Simulation summary

crystal, case, method, remark, transition level (0/2-) below Ec [eV], double acceptor level (-/2-) below Ec [eV]
interstitial molecular O2 in low-density amorphous InGaZnO4 (ρ = 5.53 g/cm³), "site by a void, relaxed structure for q = 0: triplet O2, zero metal coordination on each O", HSE06 (relaxed in HSE06), "a learned potential made the glass; not checked against measurements, and a related check on crystals missed; one site in one model; includes a lasting rearrangement of the glass", 0.51, 0.49